Calculated properties

According to r2SCAN meta-GGA, Cl on the Os site (ClOs) in cubic AlOs (Pm3̄m) has a ΔV_rel, 216-site supercell of 8.1 Å³, a shortest defect–Al distance of 2.35 Å, a Δr(Cl), displacement of the defect atom from the site centre of 0.55 Å and a Q_Bader(Cl), defect atom of -0.88 e.